DFT results

clean monoclinic HfO2(-111) surface, C atom (in C2F3O2; bonded to 3 F and C) of reacted CF3COOH (split into C2F3O2 (on Hf) and H (on O)), coverage 0.76 × 10¹⁴ cm⁻² by r2SCAN ΔSCF on r2SCAN+rVV10 geometries (remark: its lab check passed, but had no case like this; other products may be lower) -> BE(C 1s) relative to E_vac of the surface prior to adsorption (single-line experimental calibration) 297.53 eV
hydroxyl-covered α-Al2O3(0001) bearing 5.1 bridging and 5.1 terminal OH per nm², C atom (in C6H8N, which has no bond to the surface; bonded to 2 C and N) of reacted aniline (turned into C6H8N (with H from the slab, with no bond to the surface)), coverage 0.73 × 10¹⁴ cm⁻² by r2SCAN ΔSCF on r2SCAN+rVV10 geometries (remark: other products may be lower) -> BE(C 1s) relative to E_vac of the surface prior to adsorption (single-line experimental calibration) 292.27 eV
uncovered (110) face of tantalum, C atom (bonded to H, N and C, and to Ta of the surface; C-N 1.40 Å, C-C 1.43 Å, C-surface Ta 2.27 Å) of intact adsorbed pyridine, coverage 0.81 × 10¹⁴ cm⁻² by r2SCAN ΔSCF on r2SCAN+rVV10 geometries (remark: its lab check passed, but had no case like this) -> C 1s BE (vs. E_F, one-point calibration to experiment) 285.18 eV
adsorbate-free β-Ga2O3(010), C atom (in CH3; bonded to 3 H, and to Ga of the surface) of reacted GaMe3 (split into C2H6Ga (on O) and CH3 (on Ga)), coverage 0.73 × 10¹⁴ cm⁻² by r2SCAN ΔSCF on r2SCAN+rVV10 geometries (remark: its lab check passed, but had no case like this; the surface is metastable, as it has a lower form; other products may be lower) -> BE(C 1s) relative to E_vac of the surface prior to adsorption (single-line experimental calibration) 289.16 eV
bare Cu2O(111), C atom (bonded to H, 2 C and Ru, and to Cu of the surface; one of 2 alike) of intact adsorbed Ru(EtCp)2, coverage 0.81 per nm² by PBEsol ΔSCF on r2SCAN+rVV10 geometries (remark: its lab check passed, but had no case like this; another termination may be more stable; the surface is metastable, as it has a lower form) -> BE(C 1s) relative to E_vac of the surface prior to adsorption (single-line experimental calibration) 290.24 eV
clean hexagonal La2O3(0001), C atom (bonded to O and Mo, and to La of the surface) of intact adsorbed Mo(CO)6, coverage 0.83 × 10¹⁴ cm⁻² by PBEsol ΔSCF on r2SCAN+rVV10 geometries (remark: its lab check passed, but had no case like this; a bond of the surface opens; a little less sure, as it converged slowly) -> BE(C 1s) relative to E_vac of the surface prior to adsorption (single-line experimental calibration) 290.93 eV
bare (101) surface of anatase TiO2, C atom (bonded to H, 2 C and Mg; one of 2 alike) of intact adsorbed MgCp2, coverage 0.86 × 10¹⁴ cm⁻² by PBEsol ΔSCF on r2SCAN+rVV10 geometries (remark: its lab check passed, but had no case like this; partly dissociated, with a bond stretched by over 18%) -> BE(C 1s) relative to E_vac of the surface prior to adsorption (single-line experimental calibration) 288.90 eV
hydroxyl-terminated monoclinic ZrO2 (-111) (terminal OH: 2.3 nm⁻², bridging OH: 2.3 nm⁻², H2O: 2.3 nm⁻²), C atom (in C9H24HfN3; bonded to 3 H and C; one of 3 alike) of the adsorbed product of the step O-H* + Hf(NEtMe)4 → O-Hf(NEtMe)3* + HNEtMe, coverage 0.75 × 10¹⁴ cm⁻² by HSE06 ΔSCF on r2SCAN+rVV10 geometries (remark: its lab check passed, but had no case like this; the product may have lower forms) -> BE(C 1s) relative to E_vac of the surface prior to adsorption (single-line experimental calibration) 289.52 eV
bare Si(100), with buckled dimers (p(2×2)), C atom (bonded to 3 C and N; C-C 1.52 to 1.53 Å, C-N 1.55 Å) of intact adsorbed SiH2(NHtBu)2, coverage 0.42 per nm² by HSE06 ΔSCF on r2SCAN+rVV10 geometries (remark: its lab check passed, but had no case like this; at best metastable, as a reacted form is lower) -> BE(C 1s) relative to E_vac of the surface prior to adsorption (single-line experimental calibration) 291.66 eV
Si0.5Ge0.5(100)-(2×1), with one Cl on each dimer atom, C atom (in C8H24HfN4; bonded to 3 H and N; C-N 1.48 Å; one of 2 alike) of reacted Hf(NMe2)4 (turned into C8H24ClHfN4 (with Cl from the slab, on Si)), coverage 0.82 per nm² by PBEsol ΔSCF on r2SCAN+rVV10 geometries (remark: its lab check passed, but had no case like this; one random arrangement of the alloy; other products may be lower) -> BE(C 1s) relative to E_vac of the surface prior to adsorption (single-line experimental calibration) 290.45 eV
am-InGaZnO4 with a surface OH concentration of 6.9 per nm², C atom (in C7H11NZr; bonded to 3 H and N; one of 2 alike) of the adsorbed product of the step O-H* + O-Zr(C5H5)(NMe2)2* → (O)2Zr(C5H5)(NMe2)* + HNMe2 (earlier: ZrCp(NMe2)3 binds at O-H and loses NMe2 as HNMe2), coverage 0.86 × 10¹⁴ cm⁻² by r2SCAN ΔSCF on r2SCAN+rVV10 geometries (remark: its lab check passed, but had no case like this; one small patch, and a learned potential made the glass; the surface is metastable, as it has a lower form; the product may have lower forms) -> BE(C 1s) relative to E_vac of the surface prior to adsorption (single-line experimental calibration) 290.81 eV
uncovered (111) face of CoSi2 with a terminal silicon–cobalt–silicon trilayer, C atom (bonded to 3 H and N) of intact adsorbed HNEtMe, coverage 0.91 × 10¹⁴ cm⁻² by PBEsol ΔSCF on r2SCAN+rVV10 geometries (remark: its lab check passed, but had no case like this) -> C 1s BE (vs. E_F, one-point calibration to experiment) 285.97 eV
bare Mo(110), C atom (bonded to H and 2 C, and to Mo of the surface; one of 2 alike) of intact adsorbed Ru(EtCp)2, coverage 0.89 per nm² by RPBE ΔSCF on r2SCAN+rVV10 geometries (remark: its lab check passed, but had no case like this; partly dissociated, with a bond stretched by over 18%) -> C 1s BE (vs. E_F, one-point calibration to experiment) 283.75 eV
uncovered (100) face of copper, C atom (bonded to 3 C) of intact adsorbed Ru(EtCp)2, coverage 0.99 × 10¹⁴ cm⁻² by PBEsol ΔSCF on r2SCAN+rVV10 geometries (remark: its lab check passed, but had no case like this; partly dissociated, with a bond stretched by over 18%) -> C 1s BE (vs. E_F, one-point calibration to experiment) 284.60 eV
adsorbate-free β-Si3N4(0001), C atom (in C5H5Mg; bonded to H, 2 C and Mg; one of 2 alike) of reacted MgCp2 (split into C5H5Mg (on N and Si) and C5H5 (on Si)), coverage 0.67 × 10¹⁴ cm⁻² by HSE06 ΔSCF on r2SCAN+rVV10 geometries (remark: its lab check passed, but had no case like this; the surface is metastable, as it has a lower form; other products may be lower) -> BE(C 1s) relative to E_vac of the surface prior to adsorption (single-line experimental calibration) 290.30 eV
α-quartz SiO2(10-10) with 7.6 vicinal silanols per nm², C atom (bonded to 3 H and Al; C-Al 1.97 Å) of intact adsorbed AlMe3, coverage 0.76 per nm² by r2SCAN ΔSCF on r2SCAN+rVV10 geometries (remark: its lab check passed, but had no case like this) -> BE(C 1s) relative to E_vac of the surface prior to adsorption (single-line experimental calibration) 288.32 eV